DFT results

Q: What does DFT-PBE give for CuS (space group F-43m)?
A: The bulk modulus B_0 is 83 GPa.

Task: estimate the Stillinger-Weber (force field) result for ordered Cd0.5Zn0.5S0.2Se0.8 (space group Cm).
Answer: bulk modulus B_0 63 GPa

Task: estimate the MACE-MPA-0 (machine-learned potential) result for MgCoO2 (space group P3m1) (remark: not the ground state).
Answer: bulk modulus B_0 135 GPa

Task: estimate the PET-OMat-S (machine-learned potential) result for MnFePtNi (space group Cmmm).
Answer: bulk modulus B_0 69 GPa

Q: What does PET-OMat-S (machine-learned potential) give for Sc2Nb2AuAg (space group P1) (P1 configuration)?
A: The bulk modulus B_0 is 102 GPa.

Task: estimate the PET-OMat-S (machine-learned potential) result for Li3Co2NiO6 (space group C2/m).
Answer: bulk modulus B_0 122 GPa

As measured, La (Fm-3m) has a bulk modulus of 24.8 GPa (fcc).
Task: estimate the PET-OMat-S (machine-learned potential) result for fcc La (space group Fm-3m).
Answer: bulk modulus B_0 21 GPa

In experiments on PbTiO3 (tetragonal perovskite, P4mm), the bulk modulus is 82.4 GPa (Birch-Murnaghan fit, K0' assumed 4.0, X-ray diffraction compression).
Q: What does DFT (LDA) give for cubic perovskite PbTiO3?
A: The bulk modulus B_0 is 205 GPa.

Task: estimate the PET-OMat-S (machine-learned potential) result for In2Ga5As2Sb5 (space group Cm).
Answer: bulk modulus B_0 43 GPa

As measured, GaAs (F-43m) has a bulk modulus of 74.66 GPa (298 K, isothermal).
Task: estimate the Tersoff (force field) result for wurtzite GaAs (space group P63mc).
Answer: bulk modulus B_0 74 GPa

Task: estimate the MACE-MPA-0 (machine-learned potential) result for MoRe2O9 (space group P4/mmm).
Answer: bulk modulus B_0 207 GPa

Q: What does MACE-MPA-0 (machine-learned potential) give for TaNiAl2 (space group I-4m2)?
A: The bulk modulus B_0 is 156 GPa.